Compound; Space group; Case; Theory; Remark; Result
WZrS2Te2; P-6m2; +1.5% biaxial strain in the (0001) plane; rVV10; -; density of electronic states g(E) within roughly 0.2 eV on either side of the Fermi level 0.566 states/eV per atom
Hf3Ru3BiAsP; P-6, hexagonal; under 10 GPa pressure; DFT-PBE; -; density of electronic states g(E) within roughly 0.2 eV on either side of the Fermi level 0.439 states/eV per atom
tin ruthenium arsenide SnRuAs2; R3m, rhombohedral; -; WC; -; "density of electronic states g(E) within roughly 0.2 eV on either side of the Fermi level 0.604 states/eV per atom; mean magnitude of the group velocity on the Fermi surface 4.732 10⁵ m/s"
TiNiSi2; P4/mmm; +1.5% biaxial strain in the (110) plane, other dimensions held; DFT-PBE; -; "density of electronic states g(E) within roughly 0.2 eV on either side of the Fermi level 0.500 states/eV per atom; mean magnitude of the group velocity on the Fermi surface 4.033 10⁵ m/s"
CsTiICl2; P4/mmm; -0.75% uniaxial strain along [100]; revPBE; -; "density of electronic states g(E) within roughly 0.2 eV on either side of the Fermi level 0.827 states/eV per atom; degree of spin polarisation around EF 100 %; highest spin moment of any atom 1.823 μ_B; E_strained − E_unstrained 0.076 meV per atom; uniaxial stress (tension positive) -0.184 GPa"
Mn2Fe3Co3; Pmm2; +1.2% uniaxial strain along [100]; DFT-PBEsol; doubtful; "density of electronic states g(E) within roughly 0.2 eV on either side of the Fermi level 1.240 states/eV per atom; degree of spin polarisation around EF 18.62 %; highest spin moment of any atom 1.616 μ_B; E_strained − E_unstrained 1.673 meV per atom; uniaxial stress (tension positive) 4.539 GPa"
B2 NiZn; -; -; LDA (VWN); -; "density of electronic states g(E) within roughly 0.2 eV on either side of the Fermi level 0.575 states/eV per atom; mean magnitude of the group velocity on the Fermi surface 4.894 10⁵ m/s"
trigonal Ti2C; R-3m, rhombohedral; -; DFT-PBE; -; "density of electronic states g(E) within roughly 0.2 eV on either side of the Fermi level 0.616 states/eV per atom; mean magnitude of the group velocity on the Fermi surface 2.930 10⁵ m/s"